When zinc blende SiGe(110) (7.9 Å layer with hydrogen surface passivation) is calculated with PW91 (remark: doubtful: it includes the strain energy of another functional's geometry), the surface energy γ relative to the bulk crystal and gas-phase H2 is 0.205 J/m^2.

When hexagonal diamond silicon(11-20) (No. 194) (3.8 Å layer with hydrogen surface passivation) is calculated with PW91 (remark: doubtful: it includes the strain energy of another functional's geometry), the surface energy γ relative to the bulk crystal and gas-phase H2 is 0.032 J/m^2.

We ran MACE-MPA-0 (machine-learned potential) on the (11-20) surface of 2H-SiC (P63mc) (9.3 Å film, hydrogen-capped) and found that its surface energy γ relative to the bulk crystal and gas-phase H2 is -0.378 J/m^2.

We ran MACE-MPA-0 (machine-learned potential) on diamond-cubic germanium(110) (10.0 Å layer with hydrogen surface passivation) and found that its surface energy γ relative to the bulk crystal and gas-phase H2 is 0.346 J/m^2.

When the (111) surface of diamond (carbon) (10.3 Å layer with hydrogen surface passivation) is calculated with LDA (remark: doubtful: it includes the strain energy of another functional's geometry), the surface energy γ relative to the bulk crystal and gas-phase H2 is -1.061 J/m^2.

When Ge2 Sn1(11-20) (No. 164) (8.6 Å layer with hydrogen surface passivation) is calculated with PBE, the surface energy γ relative to the bulk crystal and gas-phase H2 is 0.364 J/m^2.